Simulation summary

HSE06 hybrid DFT predicts that Pb substituting for In in Ag6InAl (space group R-3) (1 in 4) (remark: doubtful) has a ΔE_sub of 0.5 eV.
optB88-vdW gives a neutral native tin interstitial (Sn_i) in Sn2Ag2Mg2Sr (space group R-3m, #166) (simulation box of 28 atoms) a DOS near E_F (about ±0.4 eV) of 0.267 states/eV per atom.